Calculated properties

hafnium germanide Hf5Ge3 (P6_3/mcm, no. 193), In substitutional on Hf (In_Hf) (8-fold site), 1 of 20 replaced | MACE-MPA-0 (machine-learned potential) | substitution energy E_sub 2.06 eV
ordered K0.4Li0.6I (C2/m, no. 12), Mg substitutional on Li (Mg_Li) (4-fold site), 1 of 9 replaced | r2SCAN | substitution energy E_sub 2.53 eV
intermetallic Ba11Sr3 (C2/m, no. 12), La substitutional on Sr (La_Sr) (12-fold site), 1 of 6 replaced | BEEF-vdW (remark: doubtful: it includes the strain energy of another functional's geometry) | substitution energy E_sub 0.57 eV
FeAl6 (Cmcm), Ga substituting for Al (site 2 of 3), 1 in 24 | PBEsol | substitution energy E_sub 0.08 eV
Y3CuSiS7 (P6_3, no. 173), As substitutional on S (As_S) (site 2 of 3), 1 of 14 replaced | r2SCAN | substitution energy E_sub 2.89 eV
Pb4SnSe4Te (Cm, no. 8), Al substitutional on Pb (Al_Pb) (site 2 of 4), 1 of 12 replaced | PET-OMat-S (machine-learned potential) | substitution energy E_sub 0.34 eV
intermetallic HfNiAl5 (P4/mmm, no. 123), Sc substitutional on Hf (Sc_Hf), 1 of 4 replaced | PBEsol | substitution energy E_sub -0.47 eV
CdGeO3 perovskite, Ga substitutional on Ge (Ga_Ge), 1 of 8 replaced | PET-OMat-S (machine-learned potential) | substitution energy E_sub 0.17 eV
In4NPAs2 (P-42m, no. 111), Ge substitutional on As (Ge_As), 1 of 8 replaced | r2SCAN+SOC | substitution energy E_sub 1.43 eV
intermetallic Y2Ir3Ga (R-3m, no. 166), Ge substitutional on Ga (Ge_Ga), 1 of 4 replaced | HSE06 | substitution energy E_sub -0.08 eV
scandium zirconium nitride ScZrN (P3m1, no. 156), O substitutional on N (O_N), 1 of 9 replaced | rVV10 (remark: doubtful: it includes the strain energy of another functional's geometry) | substitution energy E_sub -2.10 eV
Cu2CdGeSSe3 (P1), Na substituting for Cd, 1 in 5 | r2SCAN+SOC (remark: doubtful: it includes the strain energy of another functional's geometry) | substitution energy E_sub -0.54 eV